First-principles data

Task: estimate the PBEsol result for LuPt [Cmcm].
Answer: lowest zone-centre optic mode frequency (negative when imaginary) 78.38 cm⁻¹, electron-phonon coupling constant λ 0.325 and electronic mean free path at T = 300 K 8.437 nm